Simulation summary

## Li<sub>2</sub>AgSn<sub>2</sub> (001) (space group #141), 19.8 Å film
DFT (PBE) results
E<sub>vac</sub> − E<sub>F</sub>: 3.83 eV

## LiNiO<sub>6</sub>I (11-20) (space group #149), 5.0 Å film
DFT (PBE) results
E<sub>vac</sub> − E<sub>F</sub>: 6.91 eV

## Ni<sub>2</sub>AuSn (001) (space group #63), 8.6 Å film
DFT (PBEsol) results
E<sub>vac</sub> − E<sub>F</sub>: 4.83 eV

## FeMoAs<sub>2</sub> (100) (space group #31), 5.0 Å film
DFT (PBE) results
E<sub>vac</sub> − E<sub>F</sub>: 4.87 eV

## LiAg<sub>2</sub>Cd (110) (space group #225), 9.4 Å film
revPBE+D3(BJ) results
E<sub>vac</sub> − E<sub>F</sub>: 3.80 eV

## rock-salt YSb (001), 9.2 Å film
DFT (PBEsol) results
E<sub>vac</sub> − E<sub>F</sub>: 3.95 eV

## AgO (space group P42/mmc), (101) surface, 8.3 Å film
r2SCAN+D3(BJ) results
E<sub>vac</sub> − E<sub>F</sub>: 5.53 eV

## HfTiN (010) (space group #65), 14.9 Å film
DFT (r2SCAN) results
E<sub>vac</sub> − E<sub>F</sub>: 3.60 eV

## BaSi (001) (space group #63), 10.2 Å film
rSCAN results
E<sub>vac</sub> − E<sub>F</sub>: 2.55 eV

## WMo<sub>3</sub>SeTe<sub>7</sub> (space group #6), 2D slab, 1 layer
rev-vdW-DF2 results
E<sub>vac</sub> − E<sub>F</sub>: 4.42 eV

## CoFe (010) (space group #65), 12.0 Å film
RPBE results
E<sub>vac</sub> − E<sub>F</sub>: 4.52 eV

## CdH<sub>2</sub> (111) (space group #225), 14.6 Å film
r2SCAN+D3(BJ)-ATM results
remark: doubtful: the cells may differ in a second way, such as a distortion that only some of them made, so their differences needn't come from the stated change
E<sub>vac</sub> − E<sub>F</sub>: 3.99 eV

## TiCoNiAl (110) (space group #99), 6.2 Å film
DFT (r2SCAN) results
E<sub>vac</sub> − E<sub>F</sub>: 4.48 eV

## Hf1 S2 Ta1 Te2 (space group P2/m, #10), nanosheet, 1 ML
rVV10 results
E<sub>vac</sub> − E<sub>F</sub>: 4.72 eV

## Nb<sub>3</sub>TiO<sub>8</sub> (010) (space group #65), 10.4 Å film
PW91 results
E<sub>vac</sub> − E<sub>F</sub>: 4.05 eV

## WMoSi4, (010) film, about 8 Å thick ({001} on the underlying tetragonal axes)
PW91 results
E<sub>vac</sub> − E<sub>F</sub>: 4.45 eV